Calculated properties

Formula; Space group; Functional; Modulus of rigidity [GPa]; Modulus of elasticity [GPa]
Ge1 O4 Si1; C2; r2SCAN meta-GGA; 35; 80
Ca1 K2 Te4 Zr1; P2/m; r2SCAN+rVV10; 19; 48
Ag2In2Se3S; C2; r2SCAN+rVV10; 13; 35
Co1 Mn1 O2; Pna21; r2SCAN+U; 30; 83
rutile VO2; P42/mnm; r2SCAN meta-GGA; 120; 310
As2 Mg4 O1; I4/mmm; r2SCAN+rVV10; 55; 137
As12 Cr1 In1 Rh2 Ru1; P-1; r2SCAN meta-GGA; 74; 184
Al2 Ni1 Pd2 Si1; P212121; r2SCAN meta-GGA; 73; 193